{"formula": "W2Mo13", "sg": "No. 2", "case": "neutral V_{W}, calculated in a cell of 30 atoms", "xc": "DFT-r2SCAN", "DOS near E_F (about ±0.4 eV) [states/eV per atom]": 0.607}